DFT results

Calculations on one Rh atom on free-standing graphene with a divacancy whose 4 rim atoms are replaced by N and O in turn with rev-vdW-DF2 on r2SCAN+rVV10 geometries (remark: not checked against measurements; a trap on the path costs more to leave; leaving the opening costs more; this method shows no barrier at that structure) yield a barrier to pass through the sheet from where it lands of -0.29 eV.

With ωB97X-D3(BJ), we obtain for the transition state of the gas-phase oxygen transfer CuCl + N2O → CuOCl + N2 (triplet path, step 1 of 2) a N-O distance (bond that the reaction breaks) of 1.23 Å, a N-O Mayer bond order (bond that the reaction breaks) of 1.51, a Cu-O distance (bond that the reaction forms) of 2.70 Å and a Cu-O Mayer bond order (bond that the reaction forms) of 0.20.

Calculations on the gas-phase dissociation SeH(OiPr)⁺ → Se(OiPr)⁺ + H with ωB97M-V//ωB97X-D3(BJ) (remark: not checked against measurements; the ion is at best metastable) yield a dissociation energy at 0 K of 2.89 eV.

With harmonic transition-state theory on optB88-vdW//rev-vdW-DF2, we obtain for the step in which adsorbed Rh(PF₃)₂ and adsorbed AlH₃Cl react to give adsorbed RhH(PF₃)₂ and adsorbed AlH₂Cl on Al/Rh-terminated RhAl(110) (remark: the same calculation in rev-vdW-DF2 missed its lab check on barriers; only an estimate, as no saddle converged) a log10 of the forward rate constant in s⁻¹ (200 °C, per site at unit coverages) of -5.8, a log10 of the forward rate constant in s⁻¹ (300 °C, per site at unit coverages) of -2.6, a log10 of the forward rate constant in s⁻¹ (400 °C, per site at unit coverages) of -0.3 and a log10 of the backward rate constant in s⁻¹ (300 °C, per site at unit coverages) of -4.4.

With r2SCAN+rVV10 on rescaled r2SCAN geometries, we obtain for the Nᵢ defect in IrSi (iridium monosilicide) in Pnma, #62 (energetically preferred site, N with 1 Si and 3 Ir neighbors, NH₃ as the N source, H₂ released) (remark: not checked against measurements) a solution energy (without zero-point energy) of 2.67 eV and a solution energy (with zero-point energy from r2SCAN) of 2.27 eV.

With DFT-LDA, we obtain for Zn+V co-substituted rocksalt AlN (cation-site fractions: 16.7% Zn, 8.33% V) (unstressed, disorder represented by a single Al₃₆Zn₈V₄N₄₈ quasirandom cell) (remark: the same calculation in r2SCAN+rVV10 missed its lab check) an energy relative to the wurtzite phase of 260.3 meV per formula unit.

Calculations on a Zn atom (bonded to 4 O; 3.84 Å from the defect) at interstitial H (charge +1; as a hydroxyl; nearest metals Ga at 2.4 Å, Zn at 2.5 Å, Ga at 3.2 Å, In at 3.3 Å and In at 3.6 Å) in amorphous In-Ga-Zn-O (In:Ga:Zn = 1:1:2) with LAK on r2SCAN geometries (remark: such values missed their lab check; a learned potential made the glass) yield a quadrupole coupling C_Q of ⁶⁷Zn of -22.8 MHz.

Calculations on a wurtzite AlN(0001) capacitor with Ru(0001) electrodes under short-circuit boundary conditions (8 cation planes thick, hcp Ru strained to fit the film, abrupt single-domain model, at the interface that the polarization points toward) with r2SCAN+rVV10 (remark: not checked against measurements) yield a distance from the film's outermost cations to the electrode's first plane of 2.49 Å, a buckling of the electrode's first plane of 0.04 Å, a Bader charge of the nearer half of the electrode of -5.53 e/nm², a mean Bader charge of the film's outermost N of -2.38 e and a greatest height of the film's N beyond its outermost cations of -0.63 Å.

Calculations on an isolated pair of neutral Cl and Sc atoms (lowest electronic state found, spin-unrestricted) with scalar-relativistic CCSD(T) (remark: unlike r2SCAN's) yield a net number of unpaired spins (1 Å apart) of 2, a net number of unpaired spins (1.2 Å apart) of 0.00 and a net number of unpaired spins (2 Å apart) of 0.00.

With transition-state theory on r2SCAN+rVV10, we obtain for the reaction Si-O + HCl → Si-Cl + H-O of one molecule with one Si-O bond in OSG network (SiCOH) of composition Si₃₀C₁₀O₅₅H₃₀ with a third as many CH3 groups as silicon atoms (single reaction site picked for a low TS: breaking bond 1.62 Å, first shell of attacked Si 4 O, first shell of leaving O 2 Si, angle at leaving atom 122°) (remark: not checked against measurements; the glass is a bond-switching model; no tunnelling or back reaction) a log10 of the prefactor in s⁻¹ (including the zero-point term, 25 °C) of 11.9, a log10 of the rate constant in s⁻¹ (once the molecule is beside the bond, 400 °C) of 3.0, a log10 of the rate per bond in s⁻¹ (in equilibrium with the gas at 1 bar, 400 °C) of -0.7, a log10 of the prefactor in s⁻¹ (including the zero-point term, 400 °C) of 11.6, a log10 of the rate constant in s⁻¹ (once the molecule is beside the bond, 900 °C) of 6.5 and a log10 of the rate per bond in s⁻¹ (in equilibrium with the gas at 1 bar, 900 °C) of 1.9.

Calculations on Si2H6 adsorbed on SiOCH, modeled as methylated amorphous SiO₂ with 2.8 Si-CH₃ and 1.4 OH per nm² (1.45 nm² of surface per supercell) with r2SCAN+rVV10 (remark: not checked against measurements; one patch of a glass that a learned potential made; the slab may have a lower form) yield a molecular adsorption energy (negative if bound) of -0.41 eV.

Calculations on PtGe2 in Pnnm (r2SCAN structure, axes c < a < b) with HSE06 hybrid DFT yield a ballistic conductance per area (across the (111) plane) of 0.427 ×10¹⁵ S/m².

Calculations on an unsupported (100) film with a thickness of 1.17 nm, made of NbP (niobium phosphide) in I4₁md, #109 (7 ML thick) with PBEsol + non-self-consistent spin-orbit coupling on rescaled r2SCAN geometries (remark: functionals differ widely on its moments) yield a density of states at the Fermi level of 0.371 states/(eV atom).

Calculations on the ligand transfer F* + Sn(acac)2 → acac* + SnF(acac), which hands acac to a top Al atom (originally bonded to 4 F and 2 O) on AlOF in amorphous form (periodic surface cell, 1.39 nm² in area) with ωB97M-V//r2SCAN+rVV10 (remark: not checked against measurements; one site of one small amorphous model; the starting site has a lower form) yield an adsorption energy before reaction (negative if bound) of -2.01 eV, a reaction energy (from the separated reactants to the adsorbed products, before desorption) of 0.10 eV and a reaction energy (from the separated reactants to the separated products, in the surface's lowest form found) of -0.92 eV.

With LAK + Landauer transport, we obtain for H at the Σ13 (510)[001] symmetric tilt grain boundary in bcc Mo (interstitial, 3.95 solute atoms per nm²) (remark: the same calculation in r2SCAN missed its lab check on pure metals' clean boundaries; may not be converged) a specific resistance added to the clean boundary's of -0.080 fΩ m², a specific resistance of 0.544 fΩ m², a mean electron reflection probability of 39.4 % and a Landauer conductance per area of 0.7237 ×10¹⁵ S/m².

With B2GP-PLYP-D3(BJ)//ωB97X-D3(BJ), we obtain for the gas-phase ion-pair formation e⁻ + SnMeBr2 → SnMeBr⁺ + Br⁻ + e⁻ (remark: not checked against measurements) a thermochemical threshold energy at 0 K of 7.14 eV.

With ωB97M-V/SMD//B3LYP-D4, we obtain for the third intermediate in the aqueous cleavage of the Si-O bond of SiF3-OSiF3 (a cluster model of SiO2) by HF2⁻ (3 further explicit waters, etchant at 1 mol/L, associative path; at this point: adduct) a Si-O Wiberg bond order (bond to the leaving group) of 0.63, an intrinsic atomic orbital charge on the central Si of 2.07 e and an intrinsic atomic orbital charge on the leaving O of -1.02 e.

Calculations on Zr–N bond cleavage in Zr(OH)₃-NHZr(OH)₃ (a cluster model of an oxidized zirconium nitride surface) by HCl in aqueous solution (3 extra explicit H2O, [preassociated etchant] = 1 M, via initial coordination of the entering group to the metal) with LC-ωPBE-D3(BJ)/SMD//B3LYP-D4 (remark: this method missed its lab check; includes the metal's uptake of water; the metal may hold too few waters; forms with a further bridge, which can be much lower, were left out) yield a Gibbs energy of the reactant complex relative to the separated reactants (25 °C) of -173.7 kJ/mol, a Gibbs energy of the first transition state relative to the separated reactants (Zr-Cl forms, 25 °C) of -148.0 kJ/mol, a Gibbs energy of the intermediate relative to the separated reactants (with the bond whole and a new group other than water on the metal, 25 °C) of -188.2 kJ/mol and a Gibbs energy of the product complex relative to the separated reactants (25 °C) of -234.5 kJ/mol.

Calculations on CH adsorbed on the Ir(111) surface precovered with 9.7 × 10^14 F atoms/cm² (slab area 1.03 × 10⁻¹⁴ cm² per cell) with RPBE//rev-vdW-DF2 (remark: the same calculation in rev-vdW-DF2 missed its lab check on clean surfaces) yield a formation energy (against CH4(g) and H2(g)) of 1.03 eV and a change in adsorption energy from the clean surface (positive if weaker) of 0.20 eV.

With PBE0-D3(BJ)//ωB97X-D3(BJ), we obtain for gaseous IrOCl3 (name: trichlorooxoiridium) (remark: not checked against measurements) a vertical ionization energy of 9.93 eV, an adiabatic ionization energy of 9.84 eV and a vertical electron affinity of 2.88 eV.

Calculations on Al on Si's site next to N on Si's site in diamond cubic Si in Fd-3m (charge -1, spin 1/2, about Cs symmetry, nucleus: Si with 4 Si at 2.35 to 2.36 Å, 3.75 Å from the atom with the most spin, mean of 2 alike) with HSE06 hybrid DFT (remark: the isotropic part lacks core polarization) yield a principal ²⁹Si hyperfine value (smallest in size) of -31.4 MHz, a principal ²⁹Si hyperfine value (middle in size) of -32.9 MHz and a principal ²⁹Si hyperfine value (largest in size) of -43.9 MHz.

With rev-vdW-DF2//r2SCAN+rVV10, we obtain for the reaction C5H7O2* + H2O → Hacac + OH* at a full inhibitor layer of acetylacetone (enol) (bound by Hacac + OH* → C5H7O2* + H2O; 2.8 per nm²) on model of the native oxide film on cobalt, wurtzite CoO(0001) with bridging OH at a surface density of 5.7 nm⁻² (1.40 nm² of surface per supercell) (remark: r2SCAN+rVV10 missed its lab check on layers' densities and losses; this method nearly closes the oxide's gap) a reaction energy (from the separated reactants to the adsorbed products) of 0.47 eV, a reaction energy (from the separated reactants to the separated products) of 0.83 eV, a reaction energy (from the separated reactants to the separated products, with the surface annealed) of 0.68 eV and a desorption energy of the gaseous product of 0.36 eV.

With rev-vdW-DF2, we obtain for a stack of α-In2Se3-type Ga2Se3 (fourfold side up), α-In2Se3-type Ga2Se3 (fourfold side up) and α-In2Se3-type Ga2Se3 (fourfold side down) (bottom to top) in AcBbA BaCcB CaAbC stacking (stacking order: bottom → top, anions: uppercase) (remark: not checked against measurements; rough, as the gap is nearly or fully closed) an interlayer binding energy (per interface) of 16.20 meV/Å², an electrostatic potential step (vacuum above minus below) of 670.7 mV and an out-of-plane 2D polarization (positive upward) of 5.939 pC/m.

Calculations on Ge–O bond cleavage in Ge(OH)₂F-OGe(OH)₃ (a cluster model of GeO₂) by HF in aqueous solution (with 3 extra explicit water molecules and 1 M etchant, via an associative route) with ωB97M-V/C-PCM//B3LYP-D4 (remark: this method missed its lab check; the change with temperature is unreliable) yield a log10 of the Eyring rate per bond in s⁻¹ (80 °C, 1 mol/L of etchant) of 8.0.